First-principles data

Within r2SCAN, Ta4Fe2NiPdSn4 (I-4) is found to have a formation energy of -0.15 eV/atom. monoclinic ordered GaPSe1.5Te1.5 (P2/m) was studied in HSE06+D3(BJ), where its formation energy equals -0.10 eV/atom. TiRuO3 (R3c) was studied in PBEsol, where its formation energy equals -2.12 eV/atom. Within WC, rhombohedral La2PtNi3 (R-3m) is found to have a formation energy of -0.50 eV/atom. monoclinic In4Bi (C2/m) was studied in RPA@r²SCAN (remark: doubtful: it includes the strain energy of another functional's geometry), where its formation energy equals 0.02 eV/atom. trigonal SrCa2Te3 (P-3m1) was studied in HSE06 (remark: doubtful: it includes the strain energy of another functional's geometry), where its formation energy equals -1.87 eV/atom. Within r2SCAN, Fe6AlSnC2 (Fm-3m) is found to have a formation energy of 0.10 eV/atom. monoclinic MnNi2 (C2/m) was studied in PET-OMat-S (machine-learned potential), where its formation energy equals -0.07 eV/atom. orthorhombic Cs2PtSb2 (Cmcm) was studied in LDA (remark: doubtful: it includes the strain energy of another functional's geometry), where its formation energy equals -0.48 eV/atom. Within mBEEF, triclinic C10H8ClN3 (P-1) (remark: doubtful: it includes the strain energy of another functional's geometry) is found to have a formation energy of -0.07 eV/atom. rhombohedral Ge3Pb4C3 (R3m) was studied in PBEsol, where its formation energy equals 0.69 eV/atom. tetragonal Mo2RhNi (P4/mmm) was studied in PBEsol, where its formation energy equals -0.08 eV/atom.